Computed values

Q: What does LDA give for hexagonal MgTi3B8 in P6/mmm, #191?
A: The theoretical bandgap energy is 0.0 eV.

Task: estimate the GW (G0W0@PBE) result for antifluorite K2Te.
Answer: theoretical bandgap energy 3.7 eV

Measurements on unstrained Ca2ZnN2 (I4/mmm) find a = 3.583, c = 12.658 Å.
Task: estimate the GGA-PBEsol result for tetragonal Ca2ZnN2 in I4/mmm, #139 (under biaxial strain of -0.8% in the (001) plane).
Answer: lattice parameter along the a axis 3.521 Å, c-axis lattice parameter 12.50 Å, mass density 3.719 g cm⁻³, average nearest-neighbour interatomic distance 2.050 Å, d_min(Zn–first shell) 1.824 Å and maximum distance from Zn to its first-shell neighbors 1.824 Å

Task: estimate the GGA-PBEsol result for tetragonal HgCdTe2 in P-4m2, #115.
Answer: mass density 6.851 g cm⁻³, average nearest-neighbour interatomic distance 2.815 Å, lattice parameter along the a axis 4.607 Å, c-axis lattice parameter 6.488 Å and average nearest-neighbor distance at the 4-coordinate Hg site 2.822 Å

Measurements on unstrained Cu (Fm-3m) find a resistivity of 1.673 μΩ cm (DC) and an electron–phonon coupling constant of 0.13 (average over Fermi surface). Measurements on unstrained Cu (fcc, Fm-3m) find a resistivity of 1.7 μΩ cm (bulk).
Task: estimate the GGA-PBEsol result for Cu in Fm-3m (+1.6% biaxial strain in the (001) plane, other dimensions held).
Answer: basal-plane ρe-ph at 300 K 1.831 micro-ohm cm, phonon-limited resistivity along the c axis at 300 K 1.838 micro-ohm cm, electron-phonon mass enhancement parameter λ 0.127 and average distance an electron travels between collisions at 300 K 37.47 nm

Task: estimate the WC result for half-Heusler ScNiBi.
Answer: volume per atom 20 Å³ per atom

Task: estimate the PBE+D3(BJ) result for antifluorite Li2Se (under biaxial strain of -2% in the (111) plane).
Answer: E_strain 4.047 meV/atom and half-trace of the in-plane stress tensor (compression negative) -1.998 GPa

Q: What does rev-vdW-DF2 give for rock-salt YS (under biaxial strain of +1.6% in the (001) plane)?
A: The electronic DOS in a window of about ±0.2 eV centered on the Fermi energy is 0.459 states/eV per atom, the mean Fermi velocity ⟨vF⟩ is 8.608 10⁵ m/s, the E_strain is 8.608 meV/atom and the half-trace of the in-plane stress tensor (compression negative) is 3.891 GPa.